Calculated properties

* SrCa15 (space group P4/mmm), (001) surface, ending in 2 Ca over 2 Ca, 2 Ca, 2 Ca, 2 Ca, 2 Ca and SrCa and, on the other side, ending in 2 Ca over SrCa: DFT (r2SCAN) mean surface energy 0.49 J/m², mean tensile surface stress averaged over directions 0.3 N/m
* ordered Hf0.5Zr0.5O2 (space group Pc, monoclinic), defect pair of La incorporated on the Zr sublattice and Si incorporated on the Hf sublattice (La_Zr–Si_Hf), an ordered alloy: hybrid DFT (HSE06) (remark: the host may rearrange around La_Zr–Si_Hf(+2); the host may rearrange around La_Zr(+2)) binding energy (positive if they attract) (Fermi level at the host's own trapped hole's level) 0.66 eV
* YbCuW2O8 (space group P2/c), (011) surface, ending in half a plane of O over CuO: DFT (r2SCAN) surface energy 0.8 J/m2
* Ba5SrO6 (space group C2/m, monoclinic), Ba vacancy (V_Ba), site 4g at 0 0.34 0, in the growth that favours it most: r2SCAN with HSE06 band edges (remark: further charges may be stable) formation energy with Fermi level at valence band top (charge -1) 2.98 eV, formation energy with Fermi level at valence band top (charge -2) 3.67 eV
* molybdenum disulphide, migration of the Cl_S–V_S pair, bulk 2H, q=+1: RPA+ on HSE06's orbitals (remark: In r2SCAN, at the highest saddle, a mostly empty level lies below the host's valence edge, so the defect may not quite hold this charge there; The program warned of gap_may_close; this method missed its lab check) migration barrier (within the (0 0 1) plane) 2.96 eV
* DyZn12 (space group I4/mmm, tetragonal), (110) facet, half a plane of Zn termination above DyZn2: DFT (r2SCAN) work function 4.1 eV
* RhPSe (space group P213), As on Se's site, in the growth that favours it most: r2SCAN with HSE06 band edges formation energy with Fermi level at valence band top (charge 0) 1.20 eV, formation energy with Fermi level at valence band top (charge -1) 1.21 eV
* CuGaSeS (space group Cc, monoclinic), (110) facet, Se termination above Ga, from the bulk band edges: DFT (r2SCAN) ionization energy 5.2 eV